DFT results

HSE06 run on GeOCl2 (Pna21) finished: net magnetic moment = 0.00 μB/atom
r2SCAN run on Cs3KGe (I-43m) finished: net magnetic moment = 0.00 μB/atom
r2SCAN run on Pd-Au compound Pd5Au7 (Imm2) finished: net magnetic moment = 0.00 μB/atom
r2SCAN run on Cu2Nb4O11 (copper niobium oxide) (Cc) finished: net magnetic moment = 0.00 μB/atom
r2SCAN run on BaYbF4 (barium ytterbium fluoride) (I41/amd) finished: net magnetic moment = 0.00 μB/atom
r2SCAN run on VCoGe (vanadium cobalt germanide) (Pnma) finished: net magnetic moment = 0.00 μB/atom
r2SCAN run on Ta4WRu (Cmmm) finished: net magnetic moment = 0.00 μB/atom
r2SCAN run on Cu4AlSi (copper aluminum silicide) (Amm2) finished: net magnetic moment = 0.00 μB/atom